Crystal & Space group & Functional & Result \\
\hline
Ta2Nb2In & C2/m & r2SCAN & magnitude of the Nb quadrupole coupling constant 42.9 MHz; maximum niobium nuclear quadrupole resonance (NQR) frequency 7.10 MHz; V$_{zz}$(In) 10.6 ×10²¹ V/m²; In-site field-gradient asymmetry parameter 0.56; magnitude of the In quadrupole coupling constant 197 MHz; maximum indium nuclear quadrupole resonance (NQR) frequency 32.0 MHz \\
LiTiMoO$_4$ & #63 & r2SCAN+U & m*$_{DOS}$ (electrons) 5.6 mₑ; N$_c$ at room temperature 3.3e+20 cm⁻³; splitting between the lowest CB and the next like-spin CB 0.00 eV; effective mass (holes) 4.6 mₑ; valence band DOS mass 6.7 mₑ; hole effective density of states (Nv) at room temperature 4.4e+20 cm⁻³ \\
ordered Ga$_{0.2}$Al$_{0.8}$ & #166 & r2SCAN & plasma frequency 11.26 eV; v$_F$,rms 14.5 ×10⁵ m/s; ρ·λ 5.94 ×10⁻¹⁶ Ω m²; lowest Drude plasma frequency 11.21 eV; maximum Drude plasma frequency 11.37 eV; resistivity–mean free path product along the best axis 5.90 ×10⁻¹⁶ Ω m² \\
LaNiSi3 & Cmmm & r2SCAN & CIELAB lightness L* 77; CIE a* 0.00; b* 6; C* 6 \\
ScSi & #63 & r2SCAN & average Bader volume of Sc 11.9 Å³; average Bader volume of Si 24.4 Å³ \\
Fe3B7O14 & Cc & HSE06 & computed minimum direct band gap 2.92 eV \\
Y$_6$GeSe$_4$ & #63 & r2SCAN+rVV10 & heat of formation -1.7 eV atom⁻¹ \\
NiCrF6 & R-3 & r2SCAN+U & μ_Ni 1.77 μB; μ_Cr -1.63 μB \\
Sr$_2$YAsO$_6$ & #148 & r2SCAN & E_above_hull 60 meV/atom; E$_{coh}$ 5.61 eV atom⁻¹; mass per unit volume 5.59 g/cc \\
Tl$_2$MgNp$_3$O$_{12}$ & #12 & r2SCAN & VB1–VB2 splitting in the spin channel of the VBM 0.38 eV; absolute VBM↑–VBM↓ separation 0.29 eV \\
Li$_4$Pa$_3$Se$_8$ & #166 & r2SCAN+rVV10 & nearest-neighbour Li–Se distance 2.48 Å; d$_{NN}$(Li–Li) 2.69 Å; nearest-neighbour Pa–Se distance 2.86 Å \\
K$_5$(PO$_4$)F$_2$ & #38 & r2SCAN shifted to the HSE06 gap & direct-transition absorption onset at α = 1 × 10⁴ cm⁻¹ 6.71 eV; computed absorption onset relative to the band gap 1.34 eV; direct-transition absorption onset at α = 10 × 10⁴ cm⁻¹ 8.13 eV; direct optical absorption coefficient α at λ = 589 nm 0.00 per μm; ideal PCE at 0.5 μm absorber thickness (direct transitions only) 0.0 % \\
Fe$_2$PtCu & #123 & r2SCAN & imaginary part of the interband dielectric function at 0.5 eV 35; imaginary part of the interband dielectric function at 0.75 eV 35; imaginary part of the interband dielectric function at 1 eV 53; imaginary part of the interband dielectric function at 1.25 eV 40; imaginary part of the interband dielectric function at 1.5 eV 29; imaginary part of the interband dielectric function at 2 eV 22 \\
Ba$_4$GeBi & #15 & r2SCAN & net spin moment 0.1 μB per atom \\
Sc$_2$Ni & #62 & r2SCAN & CIELAB lightness L* 75; CIE a* 1; b* 4; C* 4 \\
V2WRu3 & P4/mmm & r2SCAN & real part of the dielectric function at 633 nm 8.9; imaginary part of the dielectric function at 633 nm 43 \\
CsYBe2Cl8 & R-3 & r2SCAN+rVV10 shifted to the HSE06 gap & direct-transition absorption onset at α = 1 × 10⁴ cm⁻¹ 5.45 eV; computed absorption onset relative to the band gap 0.07 eV; direct-transition absorption onset at α = 10 × 10⁴ cm⁻¹ 6.07 eV; direct optical absorption coefficient α at λ = 589 nm 0.00 per μm; ideal PCE at 0.5 μm absorber thickness (direct transitions only) 0.0 % \\
Pb$_2$Hf$_3$S$_8$ & #12 & r2SCAN+rVV10 & cell volume per atom 25 Å^3/atom \\
Tb$_2$Ru$_3$Si$_5$ & #72 & r2SCAN & real part of the dielectric function at 633 nm 8.5; imaginary part of the dielectric function at 633 nm 15 \\
SrRhTeO$_6$ & #149 & HSE06 & largest absolute integrated magnetization in any Rh atomic sphere 0.55 μB; largest absolute integrated magnetization in any O atomic sphere 0.12 μB \\
Y$_2$Ir$_3$Ge & #166 & r2SCAN & imaginary part of the interband dielectric function at 3 eV 13; imaginary part of the interband dielectric function at 5 eV 8.7 \\
Sc2CoPt & P4/mmm & r2SCAN & plasma frequency 5.54 eV; v$_F$,rms 7.18 ×10⁵ m/s; ρ·λ 12.1 ×10⁻¹⁶ Ω m²; lowest Drude plasma frequency 4.75 eV; maximum Drude plasma frequency 5.90 eV; resistivity–mean free path product along the best axis 10.8 ×10⁻¹⁶ Ω m² \\
Ba$_2$AgAs$_3$ & #69 & r2SCAN+rVV10 & As 4p electron count per atom (filled states) 4.1; normalized first moment of the occupied As 4p projected density of states about E$_F$ -2.69 eV \\
Mo$_2$CrSi$_6$ & #21 & r2SCAN & cell volume per atom 13 Å^3/atom \\
Ti & P6/mmm & r2SCAN & absorption cross section per unit volume of a small sphere in water from 400 to 700 nm 11 μm²/μm³; absorption cross section per unit volume of a small sphere in water from 700 to 1350 nm 4.0 μm²/μm³ \\
C$_2$H$_6$MnO$_6$P$_2$ & #2 & r2SCAN+rVV10 shifted to the HSE06 gap & direct-transition absorption onset at α = 1 × 10⁴ cm⁻¹ 6.95 eV; computed absorption onset relative to the band gap 1.31 eV; direct-transition absorption onset at α = 10 × 10⁴ cm⁻¹ 8.30 eV; direct optical absorption coefficient α at λ = 589 nm 0.00 per μm; ideal PCE at 0.5 μm absorber thickness (direct transitions only) 0.0 % \\
Rb2SrU2O7 & I4/mmm & HSE06 & largest absolute integrated magnetization in any U atomic sphere 0.83 μB \\
Cs$_3$CeAc$_2$O$_6$ & #12 & r2SCAN+U & E_above_hull 6 meV/atom; mass per unit volume 6.82 g/cc \\
NaLiGa$_2$Se$_4$ & #82 & HSE06 & computed minimum direct band gap 3.07 eV; computed band-gap energy (incl. SOC) 3.01 eV \\
Pt$_9$SnSb$_2$ & #10 & r2SCAN & absorption cross section per unit volume of a small sphere in water from 400 to 700 nm 9.1 μm²/μm³; absorption cross section per unit volume of a small sphere in water from 700 to 1350 nm 3.3 μm²/μm³ \\
Y$_2$Ni$_3$AlGe$_4$ & #115 & r2SCAN & resistivity–mean free path product along the worst axis 31.3 ×10⁻¹⁶ Ω m² \\
RaTeO3 & P21/m & r2SCAN + spin-orbit coupling & valence-band spin splitting 0.00 meV; spin-splitting parameter α of the valence band 0.00 eV Å; CB spin splitting 0.00 meV; spin-splitting coefficient α for conduction electrons 0.00 eV Å \\